Crystal & Symmetry & Case & Functional & Remark & Enthalpy of formation [eV atom⁻¹] \\
\hline
monoclinic Hf$_3$S$_2$Se$_2$Te$_2$ & C2/m & two-dimensional crystal, 1 layer & DFT (LDA) & doubtful: it includes the strain energy of another functional's geometry & -1.24 \\